Simulation summary

DFT-r2SCAN run on Rb3KZn2Pb2 (Pm, monoclinic) finished: average volume per atom = 39.6 Å³ per atom
DFT-r2SCAN run on HfTiCSe (P63mc, hexagonal) finished: average volume per atom = 14.7 Å³ per atom
r2SCAN+U run on LiCuInF6 (P42nm, tetragonal) finished: average volume per atom = 11.8 Å³ per atom
r2SCAN+rVV10 run on Fr2Li3I5 (C2/m) finished: average volume per atom = 39.0 Å³ per atom
DFT-r2SCAN run on Sr2AlGe2 (C2/m, monoclinic) finished: average volume per atom = 27.2 Å³ per atom
DFT-r2SCAN run on PbEuTeO6 (P312, trigonal) finished: average volume per atom = 14.9 Å³ per atom
DFT-r2SCAN run on ThCr2Si2-type SrPd2Sb2 finished: average volume per atom = 23.8 Å³ per atom
DFT-r2SCAN run on Ti4TaRh5 (P4/mmm, tetragonal) finished: average volume per atom = 14.9 Å³ per atom
DFT-r2SCAN run on Am(SO4)(OH) (P21/c, monoclinic) finished: average volume per atom = 11.5 Å³ per atom
r2SCAN+U run on SrYCoO4 (I4mm) finished: average volume per atom = 11.9 Å³ per atom
DFT-r2SCAN run on Ti5TaOs4 (P4/mmm) finished: average volume per atom = 15.2 Å³ per atom
DFT-r2SCAN run on Ba5Pt (Pmma) finished: average volume per atom = 51.7 Å³ per atom
DFT-r2SCAN run on La2CoIrN (P4/mmm) finished: average volume per atom = 19.4 Å³ per atom
DFT-r2SCAN run on Y4Mg3Ru (P4/mmm, tetragonal) finished: average volume per atom = 25.7 Å³ per atom
DFT-r2SCAN run on Ca3Pd2In3Ge (P-62m, hexagonal) finished: average volume per atom = 23.1 Å³ per atom
DFT-r2SCAN run on Sr2ScPt4Si3 (P-4m2, tetragonal) finished: average volume per atom = 19.3 Å³ per atom
DFT-r2SCAN run on La2Au4ZnSn (P-3m1) finished: average volume per atom = 23.2 Å³ per atom
DFT-r2SCAN run on Ba3Zn2In4 (C2/m, monoclinic) finished: average volume per atom = 31.3 Å³ per atom
DFT-r2SCAN run on Er(SeO3)F (P21/c, monoclinic) finished: average volume per atom = 13.1 Å³ per atom
DFT-r2SCAN run on CuAg8 (I4/mmm) finished: average volume per atom = 16.6 Å³ per atom
DFT-r2SCAN run on Sc6SbO12 (R-3, rhombohedral) finished: average volume per atom = 11.4 Å³ per atom
r2SCAN+rVV10 run on C13H16S5 (P21) finished: average volume per atom = 10.6 Å³ per atom
DFT-r2SCAN run on Hf4IrCu (Cmmm) finished: average volume per atom = 18.6 Å³ per atom
r2SCAN+rVV10 run on Ba2RhIn (Cm) finished: average volume per atom = 39.2 Å³ per atom